Computed values

1. LiLa2IrO6 [P21/c], (001) surface, ending in 2 O over LiIr, from the bulk band edges: DFT-r2SCAN ionization potential 6.01 eV
2. ordered ZnTe0.2Se0.8 [I-4m2], antisite Se on the Zn sublattice, on the 4e position, fractional coordinates 0, 0, 0.19: r2SCAN with HSE06 band edges zero phonon line (hole capture at charge -2) 1.44 eV, relaxation energy (hole capture at charge -2) 0.39 eV, mean phonon energy (hole capture at charge -2) 16 meV, classical barrier to nonradiative capture (hole capture at charge -2) 0.71 eV, emission peak if radiative (hole capture at charge -2) 1.05 eV, emission width at 300 K (hole capture at charge -2) 0.34 eV
3. RuSbTe [P21], (100) surface, ending in SbTe over 2 Ru: DFT-r2SCAN surface energy 0.87 J/m²
4. CdP2(1 0 0) slab [Pna2_1], Cd-terminated, with P beneath: DFT-r2SCAN tensile surface stress averaged over directions -0.1 N/m
5. pyrochlore Hf2La2O7, O interstitial: r2SCAN with HSE06 band edges (remark: further charges may be stable) transition level above valence band (+1/0) 1.01 eV, transition level below conduction band (+1/0) 4.97 eV, transition level above valence band (0/-2) 1.50 eV, transition level below conduction band (0/-2) 4.48 eV
6. CdHg2MgTe4 [I-42m], missing Mg atom: r2SCAN+rVV10 with HSE06 band edges (remark: further charges may be stable) transition level above valence band (+2/0) 0.16 eV, transition level below conduction band (+2/0) 0.96 eV, transition level above valence band (0/-2) 0.42 eV, transition level below conduction band (0/-2) 0.69 eV
7. Ni3MgB2 [P6_422], dilute C at the B position: DFT-r2SCAN (remark: with a chemical potential of -0.82 eV for the replaced atom) heat of solution from its element 0.86 eV
8. zinc-blende ZnSe [F-43m], N on Se's site next to a vacancy of Zn: DFT-HSE06 (remark: N_Se–v_Zn can rearrange into a lower defect; shallow levels aren't counted) lowest stable charge -3 e
9. zinc-blende CdTe [F-43m], complex formed by As at the Te position and a missing Cd atom: DFT-r2SCAN (remark: As_Te–v_Cd(+3) can rearrange into a lower defect; As_Te–v_Cd(+2) can rearrange into a lower defect; As_Te–v_Cd can rearrange into a lower defect) transition level above valence band (+3/+2) 0.21 eV
10. half-Heusler BiNiY(1 1 0) slab [F-43m], BiNiY-terminated, with BiNiY beneath: DFT-r2SCAN surface energy 1.21 J/m²
11. rhombohedral BaTiO3 [R3m], self-trapped electron: DFT-r2SCAN trapping energy 0.27 eV, level below conduction band 0.91 eV, distortion energy 0.64 eV
12. Sc2Te2.688Se0.312 [Fddd], disordered solid solution: r2SCAN+rVV10 mixing energy 7.4 meV/atom, interaction parameter 0.131 eV per shared site, density 5.23 g/cm³, volume above Vegard's law 0.1 %
13. HfSiO4 [I4_1/amd], complex formed by B at the Si position and La at the Hf position: DFT-HSE06 (remark: the host may rearrange around B_Si–La_Hf(+1); shallow levels aren't counted) highest stable charge 1 e
14. TixFe1−xB (x = 0.5) [Pnma], disordered solid solution: DFT-r2SCAN mixing energy 33.6 meV/atom, interaction parameter 0.269 eV per shared site, density 5.55 g/cm³, volume above Vegard's law 0.6 %
15. BaIr2Cu [R3m], (01-12) surface, ending in BaIr over Ir and, on the other side, ending in Cu over Ir: DFT-r2SCAN mean surface energy 1.42 J/m², mean tensile surface stress averaged over directions 1.1 N/m
16. orthorhombic ZrSrO3 [Pnma], Li at the Sr position: DD-RSH-CAM emission width at 300 K (electron capture at charge 0) 0.76 eV